Computed values

YZn<sub>2</sub>Al<sub>2</sub> (I4/mmm, tetragonal), neutral Ne interstitial (Ne<sub>i</sub>), 25-atom cell, chemical potentials of the pure elements / BLYP (remark: doubtful: it includes the strain energy of another functional's geometry) / energy of formation 4.32 eV